ZrSiC2 (P63mc) by PET-OMat-S+D3(BJ) (machine-learned potential) -> second-order elastic constant C$_{44}$ 19.44 GPa, isotropic Poisson ratio (VRH) 0.364
TiAlO3 (R3c) by MACE-MPA-0 (machine-learned potential) -> second-order elastic constant C$_{44}$ 74.78 GPa, isotropic Poisson ratio (VRH) 0.319, longitudinal sound speed in the polycrystalline material 8.487 km/s, S-wave velocity of the polycrystalline material 4.375 km/s, Debye temperature from elastic wave velocities 685.7 K
ZnMgGe$_{2}$O$_{6}$ (R3, rhombohedral), fixed MgZnSn$_{2}$O$_{6}$ cell by PET-OMAD-S (machine-learned potential) -> second-order elastic constant C$_{44}$ 30.51 GPa
Sn$_{2}$LaKS$_{6}$ (P4/mmm, tetragonal) by PET-OMat-S (machine-learned potential) -> second-order elastic constant C$_{44}$ 17.08 GPa, isotropic Poisson ratio (VRH) 0.330, longitudinal sound speed in the polycrystalline material 4.482 km/s, S-wave velocity of the polycrystalline material 2.259 km/s, Debye temperature from elastic wave velocities 256.2 K
MoZrCSi (R3m, rhombohedral) by PET-OMat-S (machine-learned potential) -> second-order elastic constant C$_{44}$ 14.08 GPa, isotropic Poisson ratio (VRH) 0.414, longitudinal sound speed in the polycrystalline material 5.613 km/s, S-wave velocity of the polycrystalline material 2.144 km/s, Debye temperature from elastic wave velocities 296.3 K
SnPdAuBi (P3m1, trigonal) by PET-MAD-S 1.6 (machine-learned potential) -> second-order elastic constant C$_{44}$ 16.70 GPa, isotropic Poisson ratio (VRH) 0.415, longitudinal sound speed in the polycrystalline material 2.894 km/s, S-wave velocity of the polycrystalline material 1.105 km/s, Debye temperature from elastic wave velocities 131.3 K
TlNa2 (P6/mmm) by GGA-PBEsol -> second-order elastic constant C$_{44}$ 2.96 GPa, direction-averaged Drude plasma frequency 5.589 eV, ab-plane unscreened plasma frequency 3.951 eV, free-carrier plasma energy in the c direction 7.905 eV, direction-averaged ρλ 14.49 10⁻¹⁶ Ω m², in-plane ρλ product 25.77 10⁻¹⁶ Ω m²
Zn$_{2}$Cu$_{3}$S$_{5}$ (I4/mmm, tetragonal) by SevenNet-l3i5 (machine-learned potential) -> second-order elastic constant C$_{44}$ 29.08 GPa, isotropic Poisson ratio (VRH) 0.359, longitudinal sound speed in the polycrystalline material 5.034 km/s, S-wave velocity of the polycrystalline material 2.361 km/s, Debye temperature from elastic wave velocities 317.0 K
In$_{3}$P$_{2}$As (P3m1, trigonal) by GFN1-xTB (tight binding) -> second-order elastic constant C$_{44}$ 17.84 GPa, isotropic Poisson ratio (VRH) 0.350, Vickers hardness predicted by an empirical model 3.145 GPa, longitudinal sound speed in the polycrystalline material 4.276 km/s, S-wave velocity of the polycrystalline material 2.056 km/s, Debye temperature from elastic wave velocities 229.3 K
AlScYN$_{3}$ (P3m1, trigonal) by PET-MAD-S 1.6 (machine-learned potential) -> second-order elastic constant C$_{44}$ 129.6 GPa
ZnPbSe$_{2}$ (P3m1, trigonal) by optB88-vdW -> second-order elastic constant C$_{44}$ -7.02 GPa
GaIn$_{2}$P$_{2}$As (P3m1, trigonal) by GGA-PBEsol -> second-order elastic constant C$_{44}$ 29.40 GPa, isotropic Poisson ratio (VRH) 0.283, Vickers hardness predicted by an empirical model 5.027 GPa, longitudinal sound speed in the polycrystalline material 4.728 km/s, S-wave velocity of the polycrystalline material 2.599 km/s, Debye temperature from elastic wave velocities 297.0 K
TiCrB (P-62m) by PET-OMat-S (machine-learned potential) -> second-order elastic constant C$_{44}$ 138.7 GPa, isotropic Poisson ratio (VRH) 0.253, longitudinal sound speed in the polycrystalline material 8.094 km/s, S-wave velocity of the polycrystalline material 4.653 km/s, Debye temperature from elastic wave velocities 691.0 K
LuGaO$_{3}$ (R3, rhombohedral), fixed GaScO$_{3}$ cell by GGA-PBEsol -> second-order elastic constant C$_{44}$ 52.60 GPa
NbWCSi (R3m, rhombohedral) by MACE-MPA-0 (machine-learned potential) -> second-order elastic constant C$_{44}$ 56.14 GPa, isotropic Poisson ratio (VRH) 0.343, longitudinal sound speed in the polycrystalline material 5.033 km/s, S-wave velocity of the polycrystalline material 2.459 km/s, Debye temperature from elastic wave velocities 346.3 K
Al$_{2}$RhLi (Fm$\bar{3}$m, cubic) by GGA-PBEsol -> second-order elastic constant C$_{44}$ 104.3 GPa, isotropic Poisson ratio (VRH) 0.285, longitudinal sound speed in the polycrystalline material 6.504 km/s, S-wave velocity of the polycrystalline material 3.565 km/s, Debye temperature from elastic wave velocities 498.5 K